Simulation summary

Formula  Symmetry  Case  experimental value  Theory  Remark  Result
Na4Ba3SrAs4  P-43m  -  -  DFT (PBEsol)  -  bulk modulus 29 GPa
Sc3RbK2Se6  Cm  -  -  DFT (PBEsol)  -  static dielectric constant 15.3
PtLaGe2Si  I4mm  on the lattice of LaNiGe2Si  -  r2SCAN meta-GGA  -  phonon-limited resistivity at 300 K 17.3 μΩ cm
PdTe2  Pnnm  on the lattice of NiTe2  unstrained PdTe2 (C6, P-3m1): band gap = 0 eV (a metal, no gap)  DFT (PBEsol)  -  computed band gap 0.00 eV
FeCe3N  Pm-3m  -  -  DFT (PBEsol)  not the ground state  elastic constant C44 14.33 GPa; largest spin moment on one atom 2.793 μB; Poisson's ratio (Hill average) 0.352; longitudinal speed of sound in a polycrystal 3.875 km/s; transverse speed of sound in a polycrystal 1.854 km/s; elastic Debye temperature 225.0 K
RhAl2Ru3Mo2  Amm2  -  -  PET-OMat-S (machine-learned potential)  -  lowest optical phonon at the zone centre (negative if imaginary) -25.21 cm⁻¹
GaAlB2Sb4  Cm  -  -  SevenNet-0 (machine-learned potential)  -  lowest optical phonon at the zone centre (negative if imaginary) 56.31 cm⁻¹
ZrGaSe  P4/nmm  -  -  r2SCAN meta-GGA  -  lattice constant a 3.684 Å; lattice constant c 8.574 Å; density 6.848 g/cm³; mean distance to the nearest neighbour 2.710 Å